crystal	symmetry	functional	remark	magnetic moment per atom [Bohr magnetons per atom]
Fe7(BF4)2F18	P-1	r2SCAN+U	-	0.11
YCo2GaO5	P63/mmc	r2SCAN meta-GGA	-	0.00
Al2MoO6	Pbcm	r2SCAN meta-GGA	-	0.00
RbScCl3	P63/mmc	HSEsol	-	0.00
CuScS2	P63/mmc	r2SCAN meta-GGA	-	0.00
FeGa2Sn	P4/mmm	r2SCAN meta-GGA	-	0.00
MnFeXeF8	P2/m	r2SCAN+rVV10	the magnetic order is undecided	0.09
Cu3HfO5	P-1	r2SCAN meta-GGA	-	0.00